Computed values

Compound	System	Method	Remark	Absolute electrostatic potential energy difference between the vacuum regions on either side of the slab [eV]
Pbcn Hf0.5Zr0.5O2 (010) slab in vacuum (6 cation layers)	indices based on a 4.9 × 5.7 × 5.2 Å unit cell, layered Hf/Zr ordering, 1 adsorbed H2O per face, 26 Å² surface cell	PBEsol on r²SCAN+rVV10 geometries	not checked against measurements; it may have no barrier to the lower form; sensitive to the arrangement of H; only metastable	0.50